trigonal Al1 Sb1 Se2 Te1 [P3m1] | r²SCAN+D3(BJ) | B0: 38 GPa
tetragonal Be4 Cs1 P3 [P4/mmm] | PBEsol | heat of formation: -0.4 eV/atom
triclinic Ca1 P2 Se3 Sr1 Te3 [P1] | HSE06+D3 | calculated VBM–CBM gap: 2.6 eV
Pb2Zn3HgTe6 [C2/m] | PET-OMAD-S (machine-learned potential) | V/N: 27 Å3/atom
tetragonal C1 O2 [P4₂/mnm], initially P42/mnm | HISS | calculated VBM–CBM gap: 9.5 eV
ErAlSi2 [P-3m1] | PET-OMat-S (machine-learned potential) | C44: 51.80 GPa | polycrystalline Poisson's ratio ν (Hill average): 0.293 | longitudinal acoustic velocity (polycrystalline average): 4.979 km/s | aggregate shear-wave velocity VS: 2.693 km/s | θD from the mean sound velocity: 333.3 K
monoclinic C₃H₈ClNO₄ [P2₁/c], under 3 GPa pressure | r²SCAN+D3(BJ) (remark: doubtful: two programs disagree under rVV10) | hole effective mass (harmonic mean over directions): 3.700 m_e
tetragonal Fe1 Ni3 Ti4 [P4/mmm] | SevenNet-0 (machine-learned potential) | V/N: 13 Å3/atom
hexagonal Ge1 Si2 [P6₂22] | r²SCAN+SOC | V/N: 16 Å3/atom
monoclinic Cd5 Hg1 S3 Se2 Te1 [Cm], (001)-plane biaxial strain: -2.4%, cell clamped out of plane | HSE06 (remark: doubtful: two programs disagree under PBEsol) | total energy per atom referenced to zero strain: 13.36 meV atom⁻¹
monoclinic Li1 Pb2 Rb1 S3 [Cm] | PET-MAD-S 1.6 (machine-learned potential) (remark: doubtful: it relaxed to a cell whose proportions differ from the given one's by over 8%) | wavenumber of the lowest-lying optical phonon at the Brillouin zone centre (negative if imaginary): 39.16 cm-1
monoclinic Au2 Co1 Pd1 Sn4 [C2/m] | PBEsol | V/N: 20 Å3/atom
MnFe3Pd3Ni [Pmm2] | r2SCAN | V/N: 13 Å3/atom
MnTeS2 [R-3m], -2% biaxial strain in the (0001) plane | PBEsol+SOC | net magnetic moment μ: 0.5 μB per atom
hexagonal Al2 Ga1 La2 Pb1 [P-6m2], at the lattice parameters of La₂GaAl₂Ge | r2SCAN | mean nearest-neighbor separation: 2.757 angstrom | average distance from the Pb site to its 3 nearest neighbors: 2.492 angstrom
tetragonal Mg1 Pt9 Zr2 [P4/mmm], ε_biax = +1% in the (110) plane | HSEsol | calculated VBM–CBM gap: 0.0 eV
tetragonal Ag2 Ba1 Ge1 Si1 [I4mm] | vdW-DF2 | V/N: 26 Å3/atom
C54 TiGe₂, ε_biax = +1% in the (010) plane | rVV10+SOC | N(E) within ~0.2 eV of EF: 0.408 states/eV per atom | total energy per atom referenced to zero strain: 3.049 meV atom⁻¹ | average in-plane stress (σxx + σyy)/2 (tensile > 0): 2.892 GPa
monoclinic Ir1 S4 Tl4 [C2/m] | r2SCAN | heat of formation: -0.3 eV/atom
Ti6CoGa2 [P-62m] | TASK | calculated VBM–CBM gap: 0.0 eV
orthorhombic Cr1 Fe3 Ni1 Pt1 [Pmm2], under 2.5 GPa pressure | GAM (remark: doubtful) | N(E) within ~0.2 eV of EF: 0.677 states/eV per atom | DOS spin polarization near EF: -20.33 % | maximum atom-resolved spin moment: 2.915 μ_B
tetragonal Al1 In1 Mn2 [P4/mmm] | PBEsol | N(E) within ~0.2 eV of EF: 0.556 states/eV per atom | average Fermi velocity: 4.461 10⁵ m/s | DOS spin polarization near EF: -37.31 % | VRH shear modulus G: 71.06 GPa | Young's modulus E in the Hill approximation: 179.0 GPa | C11: 205.9 GPa
tetragonal Ba2 Bi5 Sn1 [I4mm] | PET-OMat-S (machine-learned potential) | heat of formation: -0.4 eV/atom
Ga4AlP5 [I-4m2] | CHGNet 0.3.0 (machine-learned potential) | V/N: 21 Å3/atom